Computed values

PET-OMAD-S (machine-learned potential) run on Ca₂W₂N₅ (No. 12) finished: lowest ω_opt(Γ) (< 0 if imaginary) = 36.93 cm-1
PET-OMAD-S (machine-learned potential) run on ordered Hg₀.₆Mg₀.₄Te (No. 166) finished: lowest ω_opt(Γ) (< 0 if imaginary) = -26.47 cm-1
SevenNet-l3i5 (machine-learned potential) run on CaFePtSi2 (I-4m2) finished: lowest ω_opt(Γ) (< 0 if imaginary) = 125.7 cm-1
r²SCAN+D3(BJ) run on C9H5N (P-1) finished: lowest ω_opt(Γ) (< 0 if imaginary) = 26.26 cm-1
HSE06 hybrid DFT run on ZrBi (No. 198) finished: lowest ω_opt(Γ) (< 0 if imaginary) = 76.34 cm-1
DFT (PBEsol) run on LiAuZn₂Ge (No. 107) finished: lowest ω_opt(Γ) (< 0 if imaginary) = 77.78 cm-1
PET-OMat-S+D3(BJ) (machine-learned potential) run on CTe₂ (No. 60), at 1.5 GPa finished: lowest ω_opt(Γ) (< 0 if imaginary) = 23.62 cm-1
DFT-LDA run on LiSbSe2 (R-3m) finished: lowest ω_opt(Γ) (< 0 if imaginary) = 78.02 cm-1
r2SCAN meta-GGA run on Cu₃PSSe₃ (No. 8) finished: lowest ω_opt(Γ) (< 0 if imaginary) = 62.90 cm-1
PET-OMAD-S (machine-learned potential) run on BaMg6Li2Au2 (Amm2) finished: lowest ω_opt(Γ) (< 0 if imaginary) = 43.01 cm-1
MEAM (force field) run on Ni7Al (Fm-3m) finished: lowest ω_opt(Γ) (< 0 if imaginary) = 130.4 cm-1
PET-OMAD-S (machine-learned potential) run on Sn13C (Imm2) finished: lowest ω_opt(Γ) (< 0 if imaginary) = 24.01 cm-1
DFT (PBEsol) run on FeCo2S4 (C2/m) finished: lowest ω_opt(Γ) (< 0 if imaginary) = 133.2 cm-1
PET-OMat-S (machine-learned potential) run on V2NbB4 (Immm) finished: lowest ω_opt(Γ) (< 0 if imaginary) = 223.3 cm-1
PET-OMat-S (machine-learned potential) run on HfNi₂As₂ (No. 139) finished: lowest ω_opt(Γ) (< 0 if imaginary) = 98.01 cm-1
DFT (PBEsol) run on InMnGe (No. 129) finished: lowest ω_opt(Γ) (< 0 if imaginary) = 79.42 cm-1